compound & system & functional & remark & lower limit of log10 r$_{uptake}$(Cu(111)) − log10 r$_{uptake}$(SiOCH) at 150 °C & lower limit of log10 r$_{uptake}$(Cu(111)) − log10 r$_{uptake}$(SiOCH) at 250 °C & lower limit of log10 r$_{uptake}$(Cu(111)) − log10 r$_{uptake}$(SiOCH) at 350 °C & upper bound of log_10(r_Cu(111)/r_SiOCH), r = uptake rate, at 150 °C & upper bound of log_10(r_Cu(111)/r_SiOCH), r = uptake rate, at 250 °C & upper bound of log_10(r_Cu(111)/r_SiOCH), r = uptake rate, at 350 °C \\
\hline
bare Cu(111) versus methylated amorphous SiO$_{2}$ (SiOCH model) with 2.8 Si-CH$_{3}$ per nm² and 1.4 OH per nm² & initial uptake of (ethylcyclopentadienyl)(pyrrolyl)ruthenium after the inhibitor (dimethylamino)trimethylsilane (100 Pa; a layer with a one-molecule gap in each cell wherever it stays, which leaves SiOCH with none), precursor pressure of 10 Pa & transition-state theory on rev-vdW-DF2//r2SCAN+rVV10 (no better than guessing on published processes) & this method missed its lab check on sticking probabilities; first steps on ideal surfaces, not a film's selectivity; one patch of a glass that a learned potential made; the limits are for a further step that takes 1 s or no time; the slab may have a lower form; this approach missed its lab check on selectivity; uptake on Cu(111) may be too high & 3.6 & 2.2 & 1.4 & 12.8 & 4.7 & 3.4 \\